Calculated properties

[r²SCAN] (0001)-oriented Cs3InO6 surface [R32]: valence band maximum below the vacuum level = 3.0 eV
[r²SCAN] (211)-oriented Ga8PbS16Sr3 surface [Fddd]: valence band maximum below the vacuum level = 5.6 eV
[r2SCAN+rVV10] (101)-oriented ordered SbTe0.5Se1.5 surface [P21/m]: valence band maximum below the vacuum level = 4.7 eV
[r²SCAN] HfOS [P4/nmm], (001) surface: valence band maximum below the vacuum level = 7.1 eV
[r2SCAN+rVV10] (112)-oriented CaO2 surface [I4/mcm]: valence band maximum below the vacuum level = 3.8 eV
[r²SCAN] (111)-oriented HfO8Th3 surface [Pm-3m]: valence band maximum below the vacuum level = 6.0 eV
[r²SCAN] (010)-oriented Al2Cd2O5 surface [Cc]: valence band maximum below the vacuum level = 6.3 eV
[r2SCAN+rVV10] (010)-oriented Cd2GeN4Sn surface [Pmn21]: valence band maximum below the vacuum level = 4.9 eV
[r²SCAN] (20-1)-oriented BiNaO5Si surface [C2/c]: valence band maximum below the vacuum level = 5.8 eV
[r2SCAN+rVV10] (301)-oriented B2CrO6 surface [I-42m], no spin: valence band maximum below the vacuum level = 7.7 eV
[r²SCAN] (001)-oriented tetragonal Ge2O7Tb2 surface (remark: 4f levels left out): valence band maximum below the vacuum level = 6.0 eV
[r2SCAN+rVV10] (10-10)-oriented ordered Ge0.2Si0.8C surface [P63mc]: valence band maximum below the vacuum level = 5.6 eV
[r²SCAN] (100)-oriented Li8O6Ta surface [P-1]: valence band maximum below the vacuum level = 3.2 eV
[r2SCAN+rVV10] (110)-oriented AlGaIn2Te4 surface [I-42m]: valence band maximum below the vacuum level = 4.4 eV
[r²SCAN] Mg3Si2Te6 [P-31c], (0001) surface: valence band maximum below the vacuum level = 4.9 eV
[r2SCAN+rVV10] (010)-oriented Au3LiO15Sr10 surface [Cm]: valence band maximum below the vacuum level = 3.6 eV
[r²SCAN] (010)-oriented Mg4MnN6Ta surface [Cm]: valence band maximum below the vacuum level = 3.6 eV
[r²SCAN] (100)-oriented Hf2O6Ti surface [Pbca]: valence band maximum below the vacuum level = 7.4 eV
[r²SCAN] Tl4MoO5 [P213], (100) surface: valence band maximum below the vacuum level = 5.5 eV
[r²SCAN] BaSrMg4N4 [P-3m1], (0001) surface: valence band maximum below the vacuum level = 1.6 eV
[r²SCAN] (010)-oriented Cu2GaInSe4 surface [Pmn21]: valence band maximum below the vacuum level = 4.9 eV
[r²SCAN] (110)-oriented LiMgO4V surface [I-4]: valence band maximum below the vacuum level = 7.5 eV
[r²SCAN] KB4CN3 [Cmcm], (001) surface: valence band maximum below the vacuum level = 1.2 eV
[r2SCAN+rVV10] (100)-oriented ordered Sn0.1Ge0.9 surface [P2/c]: valence band maximum below the vacuum level = 4.5 eV